First-principles data

r²SCAN run on ordered BaSrTa1.5Nb0.5O7 in Cm finished: net magnetic moment = 0.0 μB/atom
PBEsol run on BaAc4NiS4 in Cmcm finished: net magnetic moment = 0.0 μB/atom
r²SCAN+rVV10 run on Li3InTe3 in Cmc2_1 finished: shear modulus = 7 GPa, Young's modulus = 20 GPa
r²SCAN run on KZr2O2N in P6_3/mmc finished: volume = 14 Å³/atom